Calculated properties

At the DFT (r2SCAN) level, a neutral magnesium monovacancy in trigonal MgCd2HgS4 [P3m1] (relative to the pure elements, supercell of 32 atoms) shows a formation energy E_f of 6.1 eV. According to DFT-PBEsol, a neutral iron monovacancy (site 2 of 2) in monoclinic HfFe6Zn6 [C2/m] (supercell of 26 atoms) (remark: doubtful: it relaxed to a cell whose proportions differ from the given one's by over 8%) has a density of states N(E) averaged over approximately EF ± 0.4 eV of 0.782 states/eV per atom, a near-EF spin polarization of -23.73 %, a total spin moment ms of the cell of 20.29 μB and a highest spin magnetic moment among all atomic sites of 2.057 μB. According to DFT-PBEsol, a monoclinic AgAs2(110) slab [P21/c] (11.9-Å-thick slab) has a mean NN distance of 2.470 Å, a distance between the top and bottom atomic planes of the slab of 11.53 Å and a shortest interatomic distance d_min of 2.359 Å. According to HISS+SOC, an orthorhombic CsBeF3(100) slab [P212121] (9.6-Å-thick slab) has a computed energy band gap of 8.7 eV. At the hybrid DFT (HSE06) level, a neutral niobium monovacancy (site 3 of 3) in triclinic LiNb3O8 [P1] (supercell of 36 atoms) shows a computed E_LUMO − E_HOMO of 2.537 eV, a total spin moment ms of the cell of 3 μB and a highest spin magnetic moment among all atomic sites of 0.856 μB. At the PET-OMat-S (machine-learned potential) level, monoclinic Ag3SnSb [P21/m] shows a formation energy of 0.0 eV/atom. At the DFT (LDA) level, trigonal Ba2SrBi2 [P-3m1] shows a volume per atom of 42 Å^3/atom. According to PET-OMat-S (machine-learned potential), substitutional sodium on the bismuth site in rhombohedral BiAlO3 (substituted fraction x = 1/8) has an energy of substitution of 1.4 eV.